First-principles data

The reaction Ru(tmm)(CO)3 → Ru(tmm)(CO)2* + CO* (Ru(tmm)(CO)3 = tricarbonyl(trimethylenemethane)ruthenium) at a full inhibitor layer of diethyl sulfide (bound by Et2S → C2H5S* + C2H5*; 2.2 per nm²) on clean (100)-oriented TiN surface (1.78 nm² cell) was studied in rev-vdW-DF2//r2SCAN+rVV10 (remark: not checked against measurements; a higher saddle may lie on the way; an unconfirmed saddle; its electronic state is in doubt; other bonds change too), where its activation energy from the adsorbed state equals 2.06 eV. The reaction C4H9S* + H2O → Et2S + OH* at a full inhibitor layer of diethyl sulfide (bound by Et2S → C4H9S* + ½ H2; 2.7 per nm²) on clean (111) surface of copper (1.48 nm² cell) was studied in r2SCAN+rVV10, where its H–C separation at the saddle point for the bond that forms equals 1.53 angstrom, its d_TS(O–H) of the bond cleaved in the reaction equals 1.13 angstrom, its d_TS(C–Cu) of the bond cleaved in the reaction equals 2.53 angstrom, its d_TS(S–Cu) of the bond cleaved in the reaction equals 2.28 angstrom, its lower bound on ν_imag of the transition state equals 634 cm⁻¹ and its zero-point energy of the transition state less that of the separated reactants equals -0.03 eV. Within transition-state theory on HSE06-D3(BJ)//r2SCAN+rVV10, the reaction RuCpEt(CO)2 → Ru(C5H5)Et(CO)* + CO (RuCpEt(CO)2 = dicarbonyl(cyclopentadienyl)(ethyl)ruthenium) at a full inhibitor layer of bis(dimethylamino)dimethylsilane (bound by SiMe2(NMe2)2 + H* → SiC4H12N* + C2H7N; 2.1 per nm²) on a-SiO₂ with an OH site density of 4.1 sites/nm² (1.45 nm² cell, gas at 10 Pa) (remark: not checked against measurements; from a constrained structure, not a true saddle; one patch of a glass that a learned potential made; the slab has a lower form; with estimated vibrations) is found to have a log10 of the net rate per site in s⁻¹ at 150 °C, for this reaction in the absence of competing ones of -26.0, a log10 of the net rate per site in s⁻¹ at 250 °C, for this reaction in the absence of competing ones of -21.2 and a log10 of the net rate per site in s⁻¹ at 350 °C, for this reaction in the absence of competing ones of -17.9. MoCl5 adsorbed on a full inhibitor layer of aniline (bound by aniline → C6H6N* + ½ H2; 2.4 per nm²), less one molecule per cell, on clean (110) surface of tantalum (1.23 nm² cell) was studied in r2SCAN+rVV10, where its shortest distance from the molecule's Cl to the surface's Ta equals 2.44 angstrom, its shortest distance from the molecule's Mo to the surface's Ta equals 2.70 angstrom, its h(Mo) of the precursor above the uppermost heavy atom of the unperturbed layer equals -0.3 angstrom and its total Bader charge of the adsorbed molecule equals -2.37 e. Within transition-state theory on ωB97M-V//r2SCAN+rVV10, the reaction O-H* + Ru(PhEt)(Et-chd) → O-Ru(PhEt)(Et-chd·H)* (Ru(PhEt)(Et-chd) = (1-ethyl-1,4-cyclohexadiene)(ethylbenzene)ruthenium) on amorphous Si₂N₂O substrate exposing 1.7 NH₂, 3.4 OH and 3.4 NH sites per square nanometer (1.18 nm² cell, gas at 10 Pa) (remark: r2SCAN+rVV10 missed its lab check on sticking probabilities; a lower path may exist; its edge-sharing tetrahedra may be unusually reactive; one patch of a glass that a learned potential made; the slab has a lower form) is found to have an Arrhenius activation energy of the reaction from the adsorbed state at 250 °C of 1.73 eV, a base-10 logarithm of the unimolecular rate constant from the adsorbed state in s⁻¹ at 250 °C of -4.6, a log10(k_−1/s⁻¹) for the reverse step at 250 °C of 3.7 and a base-10 logarithm of the per-site forward rate in s⁻¹ at 250 °C, assuming no reverse reaction of -9.0. Bis(ethylcyclopentadienyl)ruthenium adsorbed on a full inhibitor layer of acetic acid (bound by AcOH + OH* → C2H3O2* + H2O; 3.8 per nm²), less one molecule per cell, on OH-terminated disordered RuO₂ layer on Ru(0001) at 3.8 OH/nm², modelling native ruthenium oxide (1.57 nm² cell) was studied in transition-state theory on r2SCAN+rVV10 (remark: not checked against measurements; a better pose may have been missed; one patch of a glass that a learned potential made; the reference layer relaxed to a lower form; with estimated vibrations), where its Arrhenius activation energy E_a,des for desorption of the intact molecule, T = 250 °C equals 0.88 eV, its log₁₀ of the Arrhenius prefactor for desorption of the intact molecule, in s⁻¹, at 250 °C equals 18.2, its log10 of the molecular desorption rate constant in s⁻¹ at 150 °C equals 7.7, its log10 of the molecular desorption rate constant in s⁻¹ at 250 °C equals 9.8 and its log10 of the molecular desorption rate constant in s⁻¹ at 350 °C equals 11.1. H2 adsorbed on Si(100)-(2×1), with one H on each dimer atom, carrying the product of Mo(cht)(CO)3 → Mo(cht)(CO)2* + CO (1.18 nm² cell) was studied in r2SCAN+rVV10, where its dipole moment change per cell upon adsorption (positive end outward = positive) equals -0.02 e Å, its zero-point correction to the adsorption energy, ΔE_ZPE equals 0.04 eV and its harmonic-limit adsorption entropy at 250 °C, 1 bar equals -61 J/(mol K). Within transition-state theory on optB88-vdW//r2SCAN+rVV10, the reaction Ru(acac)2(CO)2 → RuC12H14O6* (in which the surface's Si-N bond parts; Ru(acac)2(CO)2 = bis(acetylacetonato)dicarbonylruthenium) on non-crystalline Si₃N₄ with 4.3 surface NH₂ and 4.3 surface NH per square nanometer (2.33 nm² cell, gas at 10 Pa) (remark: r2SCAN+rVV10 missed its lab check on sticking probabilities; its edge-sharing tetrahedra may be unusually reactive; one patch of a glass that a learned potential made; the product can fall back, so it assumes a further step that takes 1 s; the slab has a lower form) is found to have a log10 of the net rate per site in s⁻¹ at 150 °C, for this reaction in the absence of competing ones of -7.6, a log10 of the net rate per site in s⁻¹ at 250 °C, for this reaction in the absence of competing ones of -7.5, a log10 of the net rate per site in s⁻¹ at 350 °C, for this reaction in the absence of competing ones of -8.8 and a log10 of the net rate per site in s⁻¹ at 450 °C, for this reaction in the absence of competing ones of -9.8.